First-principles data

Compound & Symmetry & System & Theory & Remark & Highest zone-center phonon [cm⁻¹] \\
\hline
tetragonal Pt$_{2}$Si & - & at 5 GPa & GGA-PBEsol & without LO-TO splitting & 361 \\
Al$_{2}$GaScN$_{4}$ & P-42m & +1.2% biaxial strain in the (001) plane & MACE-MPA-0 (machine-learned potential) & without LO-TO splitting & 684 \\